Computed values

compound & symmetry & system & theory & result \\
\hline
hafnium titanate & No. 2 & neutral Hf vacancy, Hf-rich & DFT (r2SCAN) & formation energy without structural relaxation 19.04 eV; total moment difference (final − initial) 2 Bohr magnetons \\
C-type dysprosium oxide & - & neutral O vacancy, O-rich & DFT (r2SCAN) & formation energy without structural relaxation 7.20 eV; change in total magnetic moment excluding 4f moments 0.0 Bohr magnetons \\
K3PtH5 & P4/mbm & neutral H vacancy, site 2b at 0 0 0.5, H-rich & DFT (r2SCAN) & formation energy without structural relaxation 1.20 eV; total moment difference (final − initial) 1 Bohr magnetons \\
Ca$_2$MgO$_3$ & No. 164 & neutral Ca vacancy, Ca-rich & DFT (r2SCAN) & formation energy without structural relaxation 10.17 eV \\
kiddcreekite (Cu$_6$SnWS$_8$) & - & neutral W vacancy, W-rich & DFT (r2SCAN) & formation energy without structural relaxation 5.18 eV; total moment difference (final − initial) 0.0 Bohr magnetons \\
CsRb2SiF7 & P4/mbm & neutral F vacancy, site 2b at 0 0 0.5, F-rich & DFT (r2SCAN) & formation energy without structural relaxation 6.49 eV; total moment difference (final − initial) 1 Bohr magnetons \\
Ba$_2$Pd$_2$Al$_3$ & No. 12 & neutral Pd vacancy, Pd-rich & DFT (r2SCAN) & formation energy without structural relaxation 2.59 eV; total moment difference (final − initial) 0.0 Bohr magnetons \\
SrAgTeF & No. 129 & neutral Ag vacancy, Ag-rich & DFT (r2SCAN) & formation energy without structural relaxation 0.72 eV \\